r2SCAN meta-GGA predicts that Ta2MoLi (P4/mmm) (on the lattice of Ta2MoZn) has a theoretical band gap of 0.00 eV.

HSE06 hybrid DFT predicts that Bi$_{2}$O$_{2}$Se (No. 139) (P = 2.5 GPa) has a theoretical band gap of 1.27 eV.

SCAN0 gives K$_{3}$NaMoWO$_{8}$ (No. 156) (-0.5% strain applied along the [11$\bar{2}$0] axis) a theoretical band gap of 7.35 eV.

r2SCAN meta-GGA predicts that Li2MgGeS4 (I-4) has a theoretical band gap of 3.37 eV.